{"compound": "AgNbO₂S", "space_group": "Ima2, #46", "method": "RPBE", "computed smallest direct gap [eV]": 1.134}